Simulation summary

Formula & Symmetry & Case & Functional & Remark & Result \\
\hline
CsRbKSb & F-43m & - & DFT (PBEsol) & - & computed minimum vertical band gap 1.005 eV \\
KTaO3 & Pm-3m & started as P4mm & RPA@r2SCAN & doubtful: it includes the strain energy of another functional's geometry & total energy with respect to the Pm-3m structure -0.39 meV atom⁻¹ \\
LiSrCuCl5F & P1 & - & r2SCAN meta-GGA & - & ρ_calc 3.055 g/cm³; avg. NN distance rNN 2.208 Å; lattice parameter along the a axis 5.943 Å; b-axis lattice constant 5.952 Å; lattice parameter c 6.089 Å; average distance between F and its 2 nearest neighbours 1.946 Å \\
Bi1 Ca2 Rb2 Sb1 & P4mm & ε_[100] = +1.5%, uniaxial & DFT (PBEsol) & - & computed energy band gap 1.2 eV \\
Nb1 S1 Se3 Sn1 & P3m1 & - & r2SCAN+rVV10 & - & DOS within ~0.2 eV of EF 0.412 states/eV per atom \\
silver cadmium indium sulfide (AgCd₂InS₄) & I-42m & - & HSE06 hybrid DFT & - & computed minimum vertical band gap 1.771 eV \\
Y2CuAu & Fm-3m & - & HSE06 hybrid DFT & - & DOS within ~0.2 eV of EF 0.452 states/eV per atom; mean magnitude of the group velocity on the Fermi surface 5.821 10⁵ m/s \\
barium strontium nickel oxide (BaSr₂NiO₄) & C2/c & - & HSE06 hybrid DFT & - & average distance between Ba and its 7 nearest neighbours 2.744 Å; average distance between Sr and its 7 nearest neighbours 2.669 Å \\
ordered Sn₀.₂₅Si₀.₇₅ & Pmmn & biaxial ε∥ = -0.75%, (010) plane & evGW0@r2SCAN & - & computed minimum vertical band gap 0.969 eV \\
C1 Ge1 Si3 Sn5 & Cm & biaxial ε∥ = -1.5%, (001) plane & SOGGA & - & cell volume per atom 24 A^3/atom \\
PtPdAgAl intermetallic & P4mm & - & r2SCAN meta-GGA & - & lattice parameter along the a axis 2.892 Å; lattice parameter c 7.239 Å; ρ_calc 11.97 g/cm³; avg. NN distance rNN 2.648 Å \\
Ga2SeSTe & Cc & - & DFT-LDA & - & cell volume per atom 26 A^3/atom \\